DFT results

| Crystal | Symmetry | System | Theory | Remark | Result |
|---|---|---|---|---|---|
| gas-phase dissociation MoCp(NO) → Mo(NO) + Cp | - | - | B2GP-PLYP-D3(BJ)//ωB97X-D3(BJ) | not checked against measurements; a ground state's spin is unsure | 0 K bond dissociation energy 3.81 eV |
| H2F3⁻-induced Si–Si cleavage of Si(OH)3-SiH3 in water (cluster model for Si) | - | 3 additional explicit H₂O, etchant at 1 mol L⁻¹, associative reaction path | DLPNO-CCSD(T)/CBS//B3LYP-D4 plus ωB97M-V/SMD solvation | this method missed its lab check | Gibbs free energy of the reactant complex relative to the separated reactants at 25 °C 14.3 kJ mol⁻¹; Gibbs free energy of the first transition state (Si-F bond formation) relative to the separated reactants at 25 °C 57.5 kJ mol⁻¹; Gibbs energy of the addition intermediate at 25 °C measured from the isolated reactants 36.0 kJ mol⁻¹; ΔG(25 °C) for separated reactants → TS2 (4 H transfers accompanying Si–Si cleavage) 57.5 kJ mol⁻¹; free energy of the product complex with respect to the isolated reactants at 25 °C -126.6 kJ mol⁻¹ |
| titanium mononitride | Fm-3m | Si_i migration | r2SCAN | - | QTAIM charge of Si in the ground-state configuration 2.98 e; m_Si, lowest-energy state 0.0 μB; defect-induced volume change upon relaxation, lowest-energy state 18.1 Å³; d_min(Si-N) in the lowest-energy configuration 1.72 angstrom |
| germanium-I | - | H_i–P_Ge, at the measured lattice, charge 0, C3v symmetry, local vibrational mode: the 2nd highest of 4, a bend or wag of H across its bond to Ge, 2-fold degenerate | r2SCAN | the structure may be metastable in r2SCAN | harmonic frequency shift on replacing the defect's hydrogen with deuterium -224.2 1/cm; ratio of harmonic wavenumbers before and after replacing the H atom in the defect with deuterium 1.410 |
| process GaCl2(NSi2H6)(g) + e⁻ → GaCl(NSi2H6)(g) + Cl⁺(g) + 2e⁻ | - | - | B2GP-PLYP-D3(BJ)//ωB97X-D3(BJ) | not checked against measurements | thermochemical threshold at 0 K 17.14 eV |
| wurtzite GaN with Hf on 18.8% of the cation sites and compensating vacancies on 6.25% of the cation sites | - | stress-free, one quasi-random Ga36Hf9N48 cell, uniform polarization reversal through the layered hexagonal structure | r2SCAN+rVV10 | - | transition-state volume per cation 23.07 Å³; axial ratio c/a at the transition state 1.373; calculated band gap Eg (at the transition state) 1.9 eV |
| amorphous InGaZnO_x (In/Ga/Zn molar ratio 1/3/2) | - | O atom (bonded to 1 In, 1 Ga and 2 Zn; 2.93 Å from the defect) at an O vacancy holding one H (charge -1; as H on metal; the missing O was bonded to 1 In, 1 Ga and 1 Zn; nearest metals Zn at 1.5 Å, Ga at 1.6 Å, In at 2.4 Å, Ga at 3.1 Å and Zn at 3.3 Å) | HSE06 on r2SCAN geometries | such values missed their lab check; a learned potential made the glass; the structure isn't a minimum in HSE06; metals trap two of the electrons, and in HSE06 such forms are almost never as stable as charge +1 | ¹⁷O quadrupole coupling constant (C_Q) -2.33 MHz |
| zircon-type hafnium orthosilicate | - | V_Si defect, spin-polarized, total moment 4 μB at charge state +2 and 3 μB at charge state +1, not the lowest-energy structure but a metastable one at charge state +1 | DD-r2SCAN + one-dimensional multiphonon theory with HSE06 coupling | the same atoms are lower as another defect; depends on where the coupling is taken; such values missed their lab check badly, and real capture can be far faster | hole capture cross section by direct multiphonon emission at 300 K for the defect in charge state +1 2.2e-21 cm² |
| [Ti(C2O4)(OH)3(H2O)]⁻(aq) | - | distorted octahedral, singlet, ligand bound by 2 carboxyl O; ligand, in any protonation state: oxalate | ωB97M-V/SMD//B3LYP-D4 with no outer waters | - | IAO charge on Ti 1.48 e; intrinsic atomic orbital charge on the oxalate ligand -1.43 e; average OH ligand charge (IAO) -0.39 e; IAO fragment charge of coordinated H2O 0.13 e; most positive H atomic charge (IAO) 0.429 e |
| bixbyite In2O3 | Ia-3 | Y migration by the vacancy mechanism, path: the lowest for long-range travel, on In's site, paired with a vacancy of In, charge -3 | r2SCAN | a rival form or path lies close; not checked against measurements | Em(ΔV/V0 = -1.5%, hydrostatic strain) 2.331 eV; Em(ΔV/V0 = +1.5%, hydrostatic strain) 2.371 eV; migration energy at -2% biaxial strain in the (001) plane for the most favorable orientation 2.032 eV; migration energy at +2% biaxial strain in the (001) plane for the most favorable orientation 2.096 eV; migration energy at -1% strain under uniaxial stress along [110], most favorable orientation 2.298 eV; migration energy at +1% strain under uniaxial stress along [110], most favorable orientation 2.334 eV |
| titanium monosilicide | Pnma | bound N–vacancy pair, with the vacancy on the Si site,, N coordinated by 5 Ti | r2SCAN | - | partial charge on nitrogen from Bader analysis -1.62 e; Bader atomic volume of nitrogen 12.1 Å³ |
| Sb on In's site beside a vacancy of Se in free-standing monolayer InSe | - | - | HSE06 | not checked against measurements | binding energy of the complex (positive = bound) for neutral defects 1.29 eV |
| CO2 adsorbed on a free monolayer of WSe2 | - | coverage 0.66 per nm², intact | ωB97M-V//r2SCAN+rVV10 | not checked against measurements | adsorbate binding energy Eb (more negative = stronger binding) -0.20 eV |
| an isolated pair of neutral Pd and Cd atoms | - | lowest electronic state found, head-on collision, by centre-of-mass energy | scalar-relativistic ωB97M-V | not checked against measurements | r_min(E = 1000 eV) 0.705 angstrom; r_min(E = 3000 eV) 0.509 angstrom |
| Σ5 (210)[001] symmetric tilt grain boundary in bcc Fe | - | - | r2SCAN | not checked against measurements; r2SCAN probably overstates its magnetism | separation work with plain, relaxed crystal surfaces as the final state 3.62 J m-2 |
| m-zirconium dioxide | - | Cl_O defect, charge 0, spin 1/2, on the O site with 3 Zr at a mean 2.09 Å, about C1 symmetry, nucleus: Zr with 7 O at 2.06 to 2.30 Å, 5.58 Å from the atom with the most spin | HSE06 | hardly checked against measurements for such a metal; much of the isotropic part may be the PAW potential's error; the isotropic part is numerically unsure by about 3 MHz; the orbital term is left out, and may be large; the isotropic part lacks core polarization | isotropic ⁹¹Zr HFCC -5.10 MHz |